* LaSbO (#129), element: Sb: DFT (r2SCAN) main component V_zz of the antimony EFG tensor -41.71 10²¹ V/m², antimony quadrupole asymmetry parameter 0.00, nuclear quadrupole coupling constant (NQCC) of ¹²¹Sb 547.6 MHz, ¹²¹Sb NQR frequency ν_2 (±3/2 ↔ ±5/2) 164.3 MHz